Computed values

methylated a-SiO2 (SiOCH model) with 2.8 Si-CH3 and 1.4 OH per nm², reaction BuSH → SBu* + H* (by S-H scission, opening one of the surface's Si-O bonds; BuSH = butanethiol), 1.45 nm² cell
functional: ωB97M-V//r2SCAN+rVV10
remark: r2SCAN+rVV10 missed its lab check on barriers; one patch of a glass that a learned potential made; the slab may have a lower form
activation barrier relative to the adsorbed state: 1.61 eV
ΔETS (vs. separated reactants): 0.84 eV